Calculated properties

We ran PBE on rhombohedral Tm2Ag5In (space group R-3m, #166) and found that its bulk modulus B is 80 GPa.

We ran r2SCAN on Rb2GeF6 (space group P-3m1) and found that its bulk modulus B is 30 GPa.

We ran r2SCAN on tetragonal PdGa2Te4 (space group I4/m, #87) (spin-unpolarized) and found that its bulk modulus B is 24 GPa.

We ran r2SCAN on rock salt NaCl and found that its bulk modulus B is 28 GPa. In the lab, NaCl (Fm-3m) shows a bulk modulus of 23.8 GPa (302 K, ultrasonic).

When NiIr2Zn5 (space group Pbam) is calculated with r²SCAN+rVV10, the bulk modulus B is 190 GPa.

We ran r²SCAN+rVV10 on orthorhombic Cs2AgVS4 (space group Fddd, #70) and found that its bulk modulus B is 20 GPa.

When hexagonal ZrSe (space group P6_3/mmc, #194) (spin-unpolarized) is calculated with r2SCAN, the bulk modulus B is 117 GPa.

We ran r2SCAN on tetragonal Pd5CdAs (space group P4/mmm, #123) and found that its bulk modulus B is 154 GPa.

When trigonal RbKPtC2 (space group P3m1, #156) is calculated with r²SCAN+rVV10, the bulk modulus B is 44 GPa.

When tetragonal NbCoCuAl4 (space group P4/mmm, #123) is calculated with r2SCAN, the bulk modulus B is 143 GPa.

We ran r²SCAN+rVV10 on Ba2Sn (space group Pnma) and found that its bulk modulus B is 22 GPa.

When monoclinic YCCl (space group C2/m, #12) is calculated with r²SCAN+rVV10, the bulk modulus B is 36 GPa.

We ran r2SCAN on tetragonal ScCu2 (space group I4/mmm, #139) and found that its bulk modulus B is 112 GPa.

When hexagonal GdRh5H3 (space group P-6m2, #187) is calculated with r2SCAN, the bulk modulus B is 174 GPa.

We ran r2SCAN on tetragonal CsBa2Ta3O10 (space group P4/mmm, #123) and found that its bulk modulus B is 98 GPa.

When LiAg2VO4 (space group Pmn21) is calculated with r²SCAN+rVV10, the bulk modulus B is 73 GPa.

When hexagonal LaScNiP2 (space group P6_3mc, #186) is calculated with r2SCAN, the bulk modulus B is 111 GPa.

We ran r2SCAN on orthorhombic Eu2RhPd2Si3 (space group Amm2, #38) and found that its bulk modulus B is 104 GPa.

We ran r²SCAN+U on orthorhombic Co4Cr16O39 (space group Pmm2, #25) and found that its bulk modulus B is 231 GPa.

We ran r²SCAN+rVV10 on monoclinic BaSiN2 (space group C2/c, #15) and found that its bulk modulus B is 83 GPa.

When ErSi (space group Cmcm) is calculated with PBE, the bulk modulus B is 95 GPa.

We ran r2SCAN on orthorhombic WFeC (space group Pnma, #62) (spin-unpolarized) and found that its bulk modulus B is 348 GPa.

We ran r2SCAN on orthorhombic GdGa4 (space group Imma, #74) and found that its bulk modulus B is 74 GPa.

When orthorhombic lithium aluminum oxide (LiAlO2) (space group Pmmn, #59) is calculated with r2SCAN, the bulk modulus B is 159 GPa.

When monoclinic Ba2SrWO6 (space group P2_1/c, #14) is calculated with r2SCAN, the bulk modulus B is 113 GPa.

We ran r2SCAN on tetragonal Lu2Y2AgAu3 (space group I-4m2, #119) and found that its bulk modulus B is 93 GPa.

When Ac2O3 (space group P-3m1) is calculated with r²SCAN+rVV10, the bulk modulus B is 111 GPa.

We ran r2SCAN on Re3PS3 (space group P-1) and found that its bulk modulus B is 62 GPa.

When alpha-aluminum is calculated with PBE, the bulk modulus B is 79 GPa. In the lab, it shows a bulk modulus of 72 GPa (approximate value).

We ran PBE on orthorhombic LaHf2TaN5 (space group Cmcm, #63) and found that its bulk modulus B is 214 GPa.

When hexagonal CaZnSn (space group P6_3mc, #186) is calculated with r2SCAN, the bulk modulus B is 52 GPa.

We ran PBE on orthorhombic ScZr2Si3 (space group Cmcm, #63) and found that its bulk modulus B is 128 GPa.